Calculated properties

amorphous InGaZnO4 (cooled at 270 K/ps), O atom (bonded to 1 In, 1 Ga and 1 Zn; 3.56 Å from the defect) at interstitial H (charge -1; as a hydroxyl; nearest metals Ga at 2.4 Å, In at 2.6 Å, In at 2.6 Å, Zn at 3.0 Å and Ga at 3.2 Å) by r²SCAN (remark: such values missed their lab check; a learned potential made the glass; it may ionize in a larger cell; metals trap two of the electrons, and in HSE06 such forms are almost never as stable as charge +1; includes a lasting rearrangement of the glass) -> C_Q (e²qQ/h) of ¹⁷O 4.27 MHz, quadrupolar asymmetry parameter ηQ 0.52